DFT results

We ran optB88-vdW//rev-vdW-DF2 on SiH2I2 adsorbed on Co/Si-terminated CoSi(100) precovered with 8.5 Cl per nm² (1.17 nm² cell) (remark: the same calculation in rev-vdW-DF2 missed its lab check on clean surfaces; the surface itself rearranges; it may split as it lands) and found that its adsorption energy E_ads (negative = bound) is -0.56 eV. When the reaction Ir(Cp)* → Ir* + (Cp)* on Ir(111) precovered with 3.9 N per nm² (1.03 nm² cell) is calculated with harmonic transition-state theory on rev-vdW-DF2 (remark: this method missed its lab check on clean surfaces' barriers; DFT didn't follow the whole path), the lg(k_fwd/s⁻¹) at 200 °C is -5.2, the lg(k_fwd/s⁻¹) at 300 °C is -2.3, the lg(k_fwd/s⁻¹) at 400 °C is -0.2 and the base-10 logarithm of the per-site reverse rate constant in s⁻¹ at 300 °C and unit coverages is 9.8. We ran TASK on r2SCAN geometries on GaP (F-43m) with S on 1.56% of the P sites (3.9×10²⁰ cm⁻³) (periodic array of neutral dopants, at the undoped r2SCAN lattice, no spin-orbit coupling) (remark: the same calculation in HSE06 missed its lab check) and found that its calculated ΔEg (undoped host, same electron density, jellium background) is -0.013 eV. We ran HSE06 on r2SCAN geometries on iron on the gallium sublattice at the Ga-core 90° Shockley partial dislocation in cubic GaSb (F-43m) (Burgers vector 1/6⟨112⟩, line along ⟨110⟩, glide plane (111), core structure: glide set, with the double-period reconstruction, one defect per 17.3 Å of line) (remark: the same calculation in r2SCAN missed its lab check in Si; one charge is missing in this method; includes the potential of a charged line, which depends on the cell; an electronic state is unsure) and found that its binding energy to the dislocation (positive = attractive) at a Fermi level 0.1 eV above the VBM is 0.30 eV and its binding energy to the dislocation (positive = attractive) at a Fermi level 0.68 eV above the VBM is 0.10 eV. When an individual Hf adatom at the Pt(111) B-step with triangular microfacets is calculated with transition-state theory on RPBE with PBEsol's prefactor (remark: the same calculation in r2SCAN+rVV10 missed its lab check on barriers; a lower route may have been missed; the adatom is metastable, as it's lower once it enters or rearranges the surface; the program warned about an electronic state), the hopping rate per path for step descent at 25 °C is 0.88 s⁻¹, the hopping rate per path for step descent at 100 °C is 260 s⁻¹, the hopping rate per path for step descent at 250 °C is 170000 s⁻¹ and the hopping rate per path for step descent at 400 °C is 6.3e+06 s⁻¹. When the reaction Al(CH3)* → Al* + CH3* on Al-terminated D023-ZrAl3(110) is calculated with harmonic transition-state theory on RPBE//rev-vdW-DF2, the lg(k_fwd/s⁻¹) at 200 °C is 2.7, the lg(k_fwd/s⁻¹) at 300 °C is 4.3, the lg(k_fwd/s⁻¹) at 400 °C is 5.5 and the base-10 logarithm of the per-site reverse rate constant in s⁻¹ at 300 °C and unit coverages is 5.9. When Y migration by the vacancy mechanism in NiAl (Pm-3m) (starting from Y on Ni's site and a vacancy of Ni, whose lowest pair has Y moved to Al's site) is calculated with RPBE on r2SCAN geometries (remark: the same calculation in r2SCAN missed its lab check; may not be converged with the cell's size; an upper bound), the Q at fixed vacancy concentration is 1.95 eV. We ran r2SCAN+rVV10 on antipolar orthorhombic (Pbca) Hf0.5Zr0.5O2 with Mg on 3.12% of the cation sites, compensating vacancies on 1.56% of the O sites and uncompensated vacancies on 1.56% of the O sites (stress-free, one quasi-random Zr16Hf15MgO62 cell) and found that its cell volume per cation is 33.24 Å^3.